Computed values

trigonal Li2Ca4O5 (P-3m1) was studied in DFT-r2SCAN, where its magnetization M equals 0.0 μB per atom.
tetragonal BaIr2Ge2 (I4/mmm) was studied in r2SCAN+rVV10, where its volume equals 21 A^3/atom.